Computed values

MACE-MPA-0 (machine-learned potential) gives a (010)-oriented ordered Ga$_{0.25}$Al$_{0.75}$N surface (Cm) (film 4.7 angstroms in thickness) a γ$_{surf}$ of 2.1 J/m^2.
PW91 gives the neutral N interstitial in WRh$_{3}$ (P6$_{3}$/mmc) (biaxially strained by +1% in the (0001) plane, supercell of 24 atoms, rhodium-rich) (remark: doubtful: it includes the strain energy of another functional's geometry) a defect formation energy of 1.2 eV.
HSE06@PBE predicts that a neutral Se vacancy (site 1 of 3) in Zn2SeTe (P3m1) (36-atom cell) has a calculated maximum bandgap in the neighbourhood of the Fermi energy of 1.616 eV and a calculated ε(lowest unoccupied) − ε(highest occupied) of 1.616 eV. Experiment gives undoped ZnSe0.5Te0.5 (alloy, F-43m) a band gap of 2.12 eV.
rSCAN predicts that a substitutional Sb impurity at the Cd site in brucite-type CdH$_{2}$O$_{2}$ (substitution level 1/9) (remark: doubtful: it includes the strain energy of another functional's geometry) has a ΔE$_{sub}$ of 2.2 eV.
DFT-PBE predicts that a (010)-oriented MoPt2-type VPt$_{2}$ surface (film 3.8 angstroms in thickness) has a work function of 5.2 eV.
DFT-PBEsol gives a (010)-oriented TiGeO$_{4}$ surface (Cmmm) (film 12.9 angstroms in thickness) a γ$_{surf}$ of 0.9 J/m^2.
DFT-PBEsol predicts that a (10-10)-oriented 1T-NiTe$_{2}$ surface (film 6.7 angstroms in thickness) has a γ$_{surf}$ of 0.6 J/m^2.
LAK predicts that a (100)-oriented MgPbO$_{2}$ surface (P4/nmm) (film 6.0 angstroms in thickness) (remark: doubtful: it includes the strain energy of another functional's geometry) has a γ$_{surf}$ of 0.9 J/m^2.
DFT-PBEsol predicts that a neutral missing In atom (site 2 of 2) in In$_{2}$GaSb$_{3}$ (P3m1) (simulation box of 24 atoms) has an electronic DOS in a window of about ±0.4 eV centered on the Fermi energy of 0.400 states/eV per atom.
DFT-PBE gives Ga$_{3}$Al$_{4}$As$_{7}$ (Cm) a cell length a of 7.031 Å, a lattice parameter b of 4.059 Å and a lattice constant c of 23.30 Å.
DFT-PBE predicts that a substitutional Fe impurity at the Sn site in cubic BaSnO$_{3}$ (Pm-3m) (25% Fe-doped) has a total spin magnetic moment of the cell of 4 μ_B and a highest spin magnetic moment among all atomic sites of 3.367 μ_B.
PBE+D4 predicts that a slab cut parallel to the (11-20) plane of LiInS$_{2}$ (thickness: approx. 8 Å, indexing: ordered cell, substitution: Se for outermost S) has an electron affinity of 4.1 eV.
AM05 gives a (11-20)-oriented CoCu surface (R-3m) (film 8.6 angstroms in thickness) a net magnetic moment μ of 0.8 μB per atom.
PBE+D3 gives a neutral missing In atom (site 2 of 3) in In$_{6}$AlP$_{7}$ (I-4m2) (28-atom supercell, referenced to the pure elements) (remark: doubtful: it includes the strain energy of another functional's geometry) a defect formation energy of 3.7 eV.
B3LYP gives a substitutional Se impurity at the N site (site 6 of 8) in ordered Sn$_{0.5}$Si$_{2.5}$N$_{4}$ (Pm) (substitution level 1/16) a calculated ε(lowest unoccupied) − ε(highest occupied) of 1.329 eV, a total spin magnetic moment of the cell of 1 μ_B and a highest spin magnetic moment among all atomic sites of 0.301 μ_B.
PW91 predicts that a (001)-oriented fcc Ti surface (film 10.3 angstroms in thickness) has an electronic DOS in a window of about ±0.2 eV centered on the Fermi energy of 1.991 states/eV per atom.